Computed values

Calculations on δ1-molybdenum mononitride (+3.6% shear strain between [11-20] and [0001]) with revTPSS yield a computed band gap of 0.00 eV. As measured, unstrained MoN (phase not stated) has a band gap of 0 eV (a metal, no gap).